Simulation summary

[ωB97X-D3(BJ)] transition state of the gas-phase protolysis YCp3 + CH3OH → Y(CH3O)Cp2 + CpH, reaction path with 2S+1 = 1: length of the Y-C bond being cleaved = 2.74 Å, order of the breaking yttrium-carbon bond from Mayer analysis = 0.60, length of the H-O bond being cleaved = 1.35 Å, order of the breaking hydrogen-oxygen bond from Mayer analysis = 0.30, incipient Y–O bond distance = 2.19 Å, MBO of the forming Y–O bond = 0.54